Computed values

Calculations on thermal ALD of CuAl on Al/Cu-terminated η2-CuAl(001) (axes b < c < a) from [Cu(Me-amd)]2, then Al(N(CH3)2)3, then H2 (doses: 10 Pa for 2 s then 100 Pa for 10 s then 100 Pa for 10 s, with 5 s purges, Me-amd: N,N'-dimethylacetamidinate) with a mean-field microkinetic model on RPBE//rev-vdW-DF2 (worse than guessing on published processes) (remark: this model missed its lab check; growth from the precursor alone may be false; the precursor already loosens a ligand as it lands; the model has no sink for the precursor's carbon, so any that stays limits growth; growth, off the film's composition, with solid AlN favoured; the co-reactant alone keeps depositing its own metal) yield a net Al gain per ALD cycle at a substrate temperature of 100 °C of 0.81 atoms/nm² and a net Cu gain per ALD cycle at a substrate temperature of 100 °C of 1.6 atoms/nm². Calculations on thermal ALD of NiAl on Al-terminated NiAl(100) from Ni(dmap)2, then Al(N(CH3)2)3, then H2 (doses: 10 Pa for 2 s then 100 Pa for 10 s then 100 Pa for 10 s, with 5 s purges, dmap: 1-dimethylamino-2-propoxide) with a mean-field microkinetic model on RPBE//rev-vdW-DF2 (worse than guessing on published processes) (remark: this model missed its lab check; growth from the precursor alone may be false; the precursor already loosens a ligand as it lands; the model has no sink for the precursor's carbon, so any that stays limits growth; saturation is unsure, as dense layers rebuild the surface; unlimited, CVD-like growth from an endless supply of gas, with solid C favoured; the amount may depend on the film's assumed reach; the precursor alone deposits more if its residues can form a compound; not yet steady) yield a net Al gain per ALD cycle at a substrate temperature of 400 °C of 14000 atoms/nm² and a net Ni gain per ALD cycle at a substrate temperature of 400 °C of 13000 atoms/nm². With a mean-field microkinetic model on rev-vdW-DF2 (worse than guessing on published processes), we obtain for thermal ALD, film: RuAl, starting surface: RuAl(110), mixed Al/Ru termination, pulse sequence: RuF5, Al(CH3)3 (doses: 10 Pa for 2 s then 100 Pa for 10 s, with 5 s purges) (remark: this model missed its lab check; saturation is unsure, as dense layers rebuild the surface; no growth of RuAl, with solid AlF3 favoured; that may be false, as this functional puts deposition too far uphill) a net Al gain per ALD cycle at a substrate temperature of 100 °C of 0.00 atoms/nm², a net Ru gain per ALD cycle at a substrate temperature of 100 °C of 0.00 atoms/nm², a net Al gain per ALD cycle at a substrate temperature of 200 °C of 0.00 atoms/nm², a net Ru gain per ALD cycle at a substrate temperature of 200 °C of 0.00 atoms/nm², a net Al gain per ALD cycle at a substrate temperature of 300 °C of 0.00 atoms/nm² and a net Ru gain per ALD cycle at a substrate temperature of 300 °C of 0.00 atoms/nm². With a mean-field microkinetic model on optB88-vdW//rev-vdW-DF2 (worse than guessing on published processes), we obtain for thermal ALD of CuAl2 on Al/Cu-terminated θ-CuAl2(101) from Cu(acac)2, then AlH(CH3)2 (doses: 10 Pa for 2 s then 100 Pa for 10 s, with 5 s purges, acac: acetylacetonate) (remark: this model missed its lab check; growth from the precursor alone may be false; the precursor already loosens a ligand as it lands; the model has no sink for the precursor's carbon, so any that stays limits growth; saturation is unsure, as dense layers rebuild the surface; the cycles deposit an excess of the co-reactant's metal, off the film's composition, with solid Al2O3 favoured; the co-reactant alone keeps depositing its own metal) a net Al gain per ALD cycle at a substrate temperature of 400 °C of 35000 atoms/nm² and a net Cu gain per ALD cycle at a substrate temperature of 400 °C of 0.54 atoms/nm². Calculations on thermal atomic layer deposition of Ni2Al3 from Ni(PF3)4, followed by AlCl3 and then H2, on the Al-terminated Ni2Al3(10-11) surface (doses: 10 Pa for 2 s then 100 Pa for 10 s then 100 Pa for 10 s, with 5 s purges) with a mean-field microkinetic model on optB88-vdW//rev-vdW-DF2 (worse than guessing on published processes) (remark: this model missed its lab check; no growth of Ni2Al3; that may be false, as this functional puts deposition too far uphill; not yet steady) yield a net Al gain per ALD cycle at a substrate temperature of 300 °C of -0.022 atoms/nm², a net Ni gain per ALD cycle at a substrate temperature of 300 °C of -0.014 atoms/nm², a net Al gain per ALD cycle at a substrate temperature of 400 °C of -0.058 atoms/nm² and a net Ni gain per ALD cycle at a substrate temperature of 400 °C of -0.018 atoms/nm².